r2SCAN+rVV10, harmonic gives sulvanite Cu3NbTe4 a one-dimensional root-mean-square displacement of tellurium at 298 K from dispersion-corrected r2SCAN of 0.1005 Å. r2SCAN+rVV10, harmonic predicts that Sr2OTe (P4/nmm) has a one-dimensional root-mean-square displacement of tellurium at 298 K from dispersion-corrected r2SCAN of 0.1066 Å.